Computed values

Crystal, Symmetry, System, Functional, Remark, net spin moment [μ_B/atom], measured
SbVN2Cl2, R3m, "sheet, 2 layers", PBE+D3(BJ), -, 0.05, -
L12 MnPt3, Pm-3m, -, LDA (VWN), -, 1.04, "saturation moment per atom = 1.03 μB (Cu3Au type, 77 K)"
CoNi, R-3m, -, DFT-PBEsol, -, 1.16, "CoNi (Fm-3m): saturation moment per atom = 1.2 μB (extrapolated to 0 K and infinite field, magnetic induction)"
NiClBr, R3m, "sheet, 2 layers", DFT-HSE06, -, 0.67, -
MnAs (manganese arsenide), Pnma, -, AM05, -, 0.81, MnAs (phase not stated): saturation moment per atom = 1.7 μB (extrapolated to 50 at.% As and 0 K)
CdCl2-type CoCl2, R-3m, "sheet, 1 layer", LAK, -, 1.00, -
B1 iron(II) oxide, -, -, revPBE, -, 2.00, -
RhCo, P-6m2, "(11-20) surface, 8.0 Å thick film", revPBE, -, 1.37, -
ferrite (iron), -, -, DFT-PBE, -, 2.19, saturation moment per atom = 2.22 μB (ground state)
ScVSi4, -, "(110)-oriented film, thickness t ≈ 8 Å (ordered-cell indices), La substitution at the outermost Sc sites", DFT-PBE, "doubtful: the cells may differ in a second way, such as a distortion that only some of them made, so their differences needn't come from the stated change", 0.14, -
PtCu4, -, "(001)-oriented film, around 13 Å thick, {110} surface in the parent cubic setting, substitutional Ni on the outermost Cu sites", DFT-PBE, -, 0.14, -
layered perovskite Sr2VO4, -, -, DFT-PBEsol, -, 0.12, -
Mn2AlSb, -, "(100) film, about 10 Å thick (on the ordered crystal's own axes), with Pb for the outermost Sb", DFT-r2SCAN, -, 1.61, -
VP, -, "(10-10) film, about 8 Å thick, with As for the outermost P", WC, doubtful, 0.15, -
CoSnO3, R32, -, PW91, -, 0.60, -
FeAlF5, Immm, "(100) surface, 7.2 Å thick film", DFT-PBE, -, 0.57, -